Computed values

At the GGA-PBE level, a neutral H interstitial in Pb2TiNbO6 [P4/mmm] (30-atom cell, from the pure elements) (remark: doubtful: it includes the strain energy of another functional's geometry) shows a defect formation energy of 1.38 eV. At the r2SCAN meta-GGA level, V(O)[0] (next to 2 Nb and 2 Ta) in BaTaNb₂O₆ [#38] (relative to the pure elements, supercell of 30 atoms) (remark: doubtful: it includes the strain energy of another functional's geometry) shows a defect formation energy of 5.18 eV. At the MACE-MPA-0 (machine-learned potential) level, Al(Cu)[0] in PtNiCuAl₃ [#139] (relative to the pure elements, supercell of 24 atoms) shows a defect formation energy of 0.80 eV. At the PET-OMat-S (machine-learned potential) level, V(Te)[0] (site 4 of 5) in AuSb₂GaTe₅ [#156] (relative to the pure elements, supercell of 36 atoms) (remark: doubtful: it includes the strain energy of another functional's geometry) shows a defect formation energy of 1.06 eV. According to GGA-PBE, V(O)[0] (site 2 of 4) in LuScSi₂O₇ [#5] (relative to the pure elements, supercell of 33 atoms) (remark: doubtful: it includes the strain energy of another functional's geometry) has a defect formation energy of 5.92 eV. According to GGA-PBEsol, a neutral O interstitial in Zn2SeTe [Cm] (under -1.5% of biaxial strain in the (11-20) plane, 32-atom cell, from the pure elements) has a defect formation energy of -0.23 eV. According to r2SCAN meta-GGA, Oᵢ[0] in V₂H (divanadium hydride) [#141] (24-atom simulation cell, V-rich chemical potentials) (remark: doubtful) has a defect formation energy of -2.97 eV. According to GGA-PBEsol, Oᵢ[0] in ordered Zr₀.₂₅Ti₀.₇₅O₂ [#8] (relative to the pure elements, supercell of 36 atoms) has a defect formation energy of 0.81 eV. At the GGA-PBEsol level, V(Li)[0] in layered LiTiO₂ (relative to the pure elements, supercell of 28 atoms) shows a defect formation energy of 1.56 eV. According to WC, a neutral N interstitial in MnB2 [P6/mmm] (24-atom cell, B-rich) (remark: doubtful: it includes the strain energy of another functional's geometry) has a defect formation energy of 5.02 eV. According to PET-OMAD-S (machine-learned potential), V(Cu)[0] in Cu₂Al₃ [#71] (35-atom simulation cell, Al-rich chemical potentials) has a defect formation energy of 0.52 eV. At the DFT-LDA level, V(N)[0] (next to 3 Hf and 3 Ti) in Ti₂HfCN₂ [#8] (biaxially strained by -1.5% in the (112̄0) plane, supercell of 24 atoms, pure-element chemical potentials) (remark: doubtful: it includes the strain energy of another functional's geometry) shows a defect formation energy of 3.52 eV. At the MS2 level, V(P)[0] in GaP (gallium monophosphide) (32-atom simulation cell, Ga-rich chemical potentials) (remark: doubtful: it includes the strain energy of another functional's geometry) shows a defect formation energy of 2.90 eV. According to GGA-PBEsol, Sb(Mg)[0] in MgSb₂O₆ (magnesium antimonate) [#136] (relative to the pure elements, supercell of 36 atoms) (remark: doubtful: it includes the strain energy of another functional's geometry) has a defect formation energy of 6.61 eV. At the PET-OMAD-S (machine-learned potential) level, V(C)[0] (site 2 of 2) in SnC (tin monocarbide) [#186] (32-atom simulation cell, C-rich chemical potentials) shows a defect formation energy of 0.02 eV. At the GGA-PBE level, Cu(Au)[0] in AuCuAl₄ [#97] (relative to the pure elements, supercell of 24 atoms) (remark: doubtful: it includes the strain energy of another functional's geometry) shows a defect formation energy of -0.05 eV.